Simulation summary

According to LAK with a full core hole on r²SCAN geometries, an O atom (of a hydroxyl; neighbours In at 2.09 Å (which has 7 O), In at 2.19 Å (6 O), In at 2.36 Å (6 O); H at 1.006 Å; 1.01 Å from the defect) at interstitial H (charge +1; as a hydroxyl; nearest metals In at 2.3 Å, In at 2.5 Å, In at 2.8 Å, In at 2.8 Å and In at 2.8 Å) in amorphous In-Ga mixed oxide with a molar In-to-Ga ratio of 2:1 (remark: such values missed their lab check; a learned potential made the glass) has a shift in the O K-edge absorption threshold with respect to the same atom without the defect of 2.16 eV and an O K-edge XANES centroid shift (same atom, with defect minus without) of 1.44 eV.
According to r²SCAN with a full core hole, an O atom (neighbours Ga at 1.80 Å (which has 4 O), Ga at 1.87 Å (5 O), In at 2.19 Å (6 O); 2.49 Å from the defect) at an O vacancy (charge +2; the missing O was bonded to 2 In and 2 Ga; nearest metals In at 2.1 Å, Ga at 2.4 Å, Ga at 2.5 Å, In at 2.5 Å and Ga at 3.6 Å) in amorphous In-Ga mixed oxide with a molar In-to-Ga ratio of 1:2 (remark: such values missed their lab check; a learned potential made the glass) has a shift in the O K-edge absorption threshold with respect to the same atom without the defect of -0.28 eV and an O K-edge XANES centroid shift (same atom, with defect minus without) of -0.34 eV.